First-principles data

rhombohedral ZrPd4AuZn2 (R-3m), at 10 GPa
functional: DFT (r2SCAN)
average DOS within approximately ±0.2 eV of the Fermi level: 0.509 states/eV per atom

rhombohedral Zn5Sb (R32)
functional: DFT (PBEsol)
average DOS within approximately ±0.2 eV of the Fermi level: 0.261 states/eV per atom

TaMo3 (Cmmm)
functional: DFT (PBE)
average DOS within approximately ±0.2 eV of the Fermi level: 0.473 states/eV per atom
Fermi velocity averaged over the Fermi surface: 6.980 10⁵ m/s

CuClBr, 2D form, in the NiClBr lattice
functional: DFT (PBE)
average DOS within approximately ±0.2 eV of the Fermi level: 1.141 states/eV per atom
spin polarisation in the vicinity of the Fermi level: -72.82 %
largest atomic spin magnetic moment: 0.451 μB

cubic NaWO3
functional: DFT (r2SCAN)
remark: doubtful
average DOS within approximately ±0.2 eV of the Fermi level: 0.195 states/eV per atom

orthorhombic Sb2TiFeO6 (Pmm2)
functional: LAK
remark: not the ground state
average DOS within approximately ±0.2 eV of the Fermi level: 0.146 states/eV per atom
spin polarisation in the vicinity of the Fermi level: -80.47 %
largest atomic spin magnetic moment: 3.605 μB

tetragonal FeCoNi (I4mm)
functional: DFT-LDA
average DOS within approximately ±0.2 eV of the Fermi level: 1.160 states/eV per atom
Fermi velocity averaged over the Fermi surface: 2.614 10⁵ m/s
spin polarisation in the vicinity of the Fermi level: -64.40 %
largest atomic spin magnetic moment: 2.423 μB

AgBi (P4/mmm)
functional: PBE+D3
average DOS within approximately ±0.2 eV of the Fermi level: 0.391 states/eV per atom
Fermi velocity averaged over the Fermi surface: 11.49 10⁵ m/s

orthorhombic Ru2Co2PdNi3 (Pmm2)
functional: LDA (VWN)
average DOS within approximately ±0.2 eV of the Fermi level: 1.693 states/eV per atom
spin polarisation in the vicinity of the Fermi level: -10.35 %
largest atomic spin magnetic moment: 1.204 μB

trigonal ordered W0.5Mo0.5N (P-3m1), +3% [1-100] uniaxial strain, lateral dimensions fixed
functional: DFT (PBEsol)
average DOS within approximately ±0.2 eV of the Fermi level: 0.453 states/eV per atom
Fermi velocity averaged over the Fermi surface: 7.110 10⁵ m/s
strain energy per atom: 16.47 meV per atom
uniaxial tensile stress (negative in compression): 17.65 GPa

monoclinic HfTa2W2Cr (C2/m)
functional: DFT (r2SCAN)
average DOS within approximately ±0.2 eV of the Fermi level: 0.412 states/eV per atom

TaNbC2 (Pmm2)
functional: DFT (PBEsol)
average DOS within approximately ±0.2 eV of the Fermi level: 0.811 states/eV per atom
Fermi velocity averaged over the Fermi surface: 3.546 10⁵ m/s

δ-AuSn (P63/mmc), -1% uniaxial strain parallel to [1-100]
functional: DFT (PBEsol)
average DOS within approximately ±0.2 eV of the Fermi level: 0.322 states/eV per atom
Fermi velocity averaged over the Fermi surface: 11.32 10⁵ m/s
strain energy per atom: 0.275 meV per atom
uniaxial tensile stress (negative in compression): -0.420 GPa

orthorhombic Ti4CN3 (Cmmm)
functional: AM05
average DOS within approximately ±0.2 eV of the Fermi level: 0.350 states/eV per atom

orthorhombic TaVO4 (Cmmm), in the TaNbO4 lattice
functional: DFT (PBEsol)
average DOS within approximately ±0.2 eV of the Fermi level: 0.484 states/eV per atom
spin polarisation in the vicinity of the Fermi level: 81.52 %
largest atomic spin magnetic moment: 1.323 μB

cubic Li2AgBi (Fm-3m), in the Li2AgSn lattice
functional: DFT-LDA
average DOS within approximately ±0.2 eV of the Fermi level: 0.271 states/eV per atom
Fermi velocity averaged over the Fermi surface: 8.403 10⁵ m/s